Calculated properties

At the transition-state theory on rev-vdW-DF2//r2SCAN+rVV10 (no better than guessing on published processes) level, the initial uptake of Hf(NO3)4 with no inhibitor on pristine Cu(111) against a β-Si3N4(0001) surface carrying 6.0 OH and 6.0 NH groups per nm² (precursor at 10 Pa) (remark: this method missed its lab check on sticking probabilities; first steps on ideal surfaces, not a film's selectivity; the slab has a lower form; this approach missed its lab check on selectivity; uptake on Cu(111) may be too high; uptake on hydroxylated Si3N4 may be too high) shows a decades of uptake selectivity, Cu(111) over hydroxylated Si3N4, at 250 °C of 3.1 and a decades of uptake selectivity, Cu(111) over hydroxylated Si3N4, at 350 °C of 3.7.